cubic AlGa3P4 in P-43m, Mn replacing Ga (MnGa), an ordered alloy; r²SCAN; Mn–P nearest-neighbour bond length for charge +1 2.31 Å; manganese displacement from the lattice site in the +1 charge state 0.05 Å; Mn–P nearest-neighbour bond length for charge 0 2.36 Å; manganese displacement from the lattice site in the 0 charge state 0.00 Å; Mn–P nearest-neighbour bond length for charge -1 2.40 Å; manganese displacement from the lattice site in the -1 charge state 0.01 Å